Formula; Space group; Functional; Density of states within about 0.2 eV of the Fermi level [states/eV per atom]; Drude plasma energy (mean over directions) [eV]; Drude plasma energy (in the basal plane) [eV]; Drude plasma energy (along c) [eV]; Resistivity times mean free path, ρλ (mean over directions) [10⁻¹⁶ Ω m²]; Resistivity times mean free path, ρλ (in the basal plane) [10⁻¹⁶ Ω m²]
TaAuAg; P4/nmm, No. 129; r²SCAN; 0.385; 5.596; 6.316; 3.763; 13.03; 10.20